Simulation summary

ordered Mg0.5Zn0.5Te in Cm by WC -> calculated E_gap 1.40 eV
MgPb (0 0 1) surface in C2/m, film thickness 5.4 Å by RPBE -> average DOS within approximately ±0.2 eV of the Fermi level 0.580 states/eV per atom
hexagonal GaN, V_Ga^× center, periodic cell with 36 atoms by DFT-PBEsol -> largest local spin magnetic moment μ_spin 0.241 Bohr magnetons
L12 LaSn3 by DFT-PBEsol -> average DOS within approximately ±0.4 eV of the Fermi level 0.563 states/eV per atom
Ga3Mg in P6_3/mmc, H_i^× center, 24-atom cell, Mg-rich growth conditions by DFT-PBEsol (remark: doubtful) -> E_form 0.61 eV
HfZrSe4 in C2/m, sheet, 3 layers by PBE+D3(BJ) -> average nearest-neighbor distance 2.673 Å, separation of the outermost nuclei along the surface normal 15.32 Å, average spacing between adjacent layers 6.068 Å
wurtzite SeZn (10-10) surface, film thickness 10.5 Å by DFT (LDA) (remark: doubtful: it includes the strain energy of another functional's geometry) -> surface energy 0.52 J m⁻²; vs lab value: SeZn (F-43m): surface energy = 0.6 J/m² ((110) face, fracture energy, fracture experiments)
Ba2Hf3O12Sr2Zr in P-1 by DFT-PBE -> electron effective mass m* 0.58 m_e
Br3ClCs2Li2 in P4mm by revPBE+D3(BJ) -> average volume per atom 32.7 Å^3/atom
α-AlLiO2 (11-20) surface, film thickness 5.7 Å by PBE+D3(BJ) -> conduction band minimum below the vacuum level 2.47 eV
Co2Ni2RuSi10 in Imm2 by optB88-vdW -> average DOS within approximately ±0.4 eV of the Fermi level 0.306 states/eV per atom
B20 NiSi, Si_Ni^× center, periodic cell with 32 atoms by DFT-PBE -> average DOS within approximately ±0.4 eV of the Fermi level 0.401 states/eV per atom
TiO2 in C2, F substituting for O (site 3 of 5), 1 in 16 by DFT-PBEsol -> net magnetic moment of the simulation cell (spin only) 1 Bohr magnetons, largest local spin magnetic moment μ_spin 0.196 Bohr magnetons
ordered W0.5Mo0.5O3 in Pm by DFT (LDA) -> calculated E_gap 1.29 eV
zinc blende CSi, B_Si center, 1 of 27 replaced by MACE-MPA-0 (machine-learned potential) -> substitutional energy 1.52 eV
InSb, slab cut parallel to the (110) plane, ≈9-Å-thick layer by DFT (LDA) -> lattice parameter along the a axis 4.568 Å, b lattice parameter 6.461 Å, average nearest-neighbor distance 2.788 Å, separation of the outermost nuclei along the surface normal 7.480 Å